GGA-PBEsol gives Ni substituting for Mn in BaMnF4 (space group Cmc21) (1 in 4) (remark: not the ground state) a total spin moment per cell of 17 μB and a maximum local spin moment of 4.286 μB. HSE predicts that a neutral sulfur monovacancy (next to 4 In) in magnesium tin indium sulfide (MgSnIn4S8) (space group R3m, No. 160) (28-atom host supercell, chemical potentials taken from the elemental phases) (remark: doubtful: it includes the strain energy of another functional's geometry) has a ΔE_f of 2.1 eV. GGA-PBEsol predicts that magnesium beryllium selenide (MgBeSe2) (space group I-42d, No. 122) (remark: without LO-TO splitting) has an ω_max(Γ) of 508 cm⁻¹. HISS predicts that a (010) slab of manganese gallium oxide (MnGa2O4) (space group C2/m, No. 12) (4.5 Å thick layer) (remark: not the ground state) has an ionization potential (IP) of 6.0 eV.